First-principles data

DFT (LDA) gives Sc4SbTeS3 (space group Cm, No. 8) (remark: doubtful: it includes the strain energy of another functional's geometry) an energy of mixing from Sc4SbTe4 and Sc4SbS4 in the C2/m structure of 3.811 meV/atom.